Computed values

With r2SCAN+rVV10, we obtain for Pt on Zn's site in ZnTe (F-43m) a distance from the Pt atom to its nearest neighbour, Te (charge -1) of 2.62 Å, a displacement of the Pt atom from the lattice site (charge -1) of 0.10 Å, a distance from the Pt atom to its nearest neighbour, Te (charge -2) of 2.58 Å and a displacement of the Pt atom from the lattice site (charge -2) of 0.02 Å.
With DD-RSH-CAM, we obtain for the platinum interstitial (Ptᵢ) in alpha-MoTe₂ a distance from the Pt atom to its nearest neighbour, Te (charge 0) of 2.51 Å.